rhombohedral K3TaSeTe3 in No. 160 / r2SCAN / ΔEf -1.1 eV atom⁻¹